At the HSE06+D3(BJ) level, trigonal Zr$_4$HfS$_3$Se$_7$ in No. 156 shows a theoretical smallest valence-to-conduction band gap at the same k-point of 1.646 eV.